[r2SCAN] TaGeAs (P3_212, no. 153): bulk modulus K = 155 GPa
[r²SCAN+SOC] In3SbS2 (Immm, no. 71), at 0.5 GPa: volume per atom = 24 Å^3/atom
[PBEsol] Al6OsFe2Ti2Hf (Cm, no. 8): bulk modulus K = 165 GPa
[HSE06] Pb4CdSnS6 (P-3m1): calculated density = 6.903 g/cc, nearest-neighbor distance averaged over all atoms = 2.907 Å, cell parameter a = 4.141 Å, length of lattice vector c = 20.29 Å, average of the 6 shortest interatomic distances from the S site = 2.930 Å